4H-SiC in P63mc, B on C's site next to Ge on Si's site, 4H polytype, charge +1, spin 1, on the hexagonal site of Si and the quasi-cubic site of C, about C1 symmetry, nucleus: C with 3 Si at 1.88 to 1.89 Å and 1 Ge at 1.96 Å, 3.18 Å from the atom with the most spin
functional: PBEsol on HSE06 geometries
remark: the ground state is unsure
isotropic ¹³C hyperfine coupling a: 3.64 MHz
axial ¹³C hyperfine coupling b (A∥ = a + 2b): 4.34 MHz
net spin on the atom (in its Voronoi cell): 0.102 electrons